{"compound": "TaNbO5", "space_group": "P2/m", "method": "PBEsol", "average nearest-neighbor distance around Nb (CN = 6) [Å]": 1.995}